Simulation summary

1. intermetallic Ir$_2$PdGa$_3$ [P4/mmm]: PET-OMat-S (machine-learned potential) C44 53.49 GPa, Poisson's ratio (Voigt–Reuss–Hill average) 0.362, aggregate compressional wave velocity V$_P$ 4.323 km/s, transverse sound velocity v$_t$ of the polycrystalline aggregate 2.009 km/s, Debye temperature derived from elastic moduli 275.6 K